DFT results

At the r2SCAN+rVV10 on rev-vdW-DF2 geometries level, an ordered monolayer of the aminosilane C12H29NSi (O-H* + R-SiMe2(NMe2) → O-SiMe2R* + HNMe2, R = octyl) on hydroxylated wurtzite ZnO(0001), with 5.6 bridging OH per nm² (remark: this kind of calculation missed its lab check; the polar slab has an unscreened field) shows a grafting density σ with the lower energy per molecule (tested at 2.22 and 2.77) of 2.22 molecules/nm².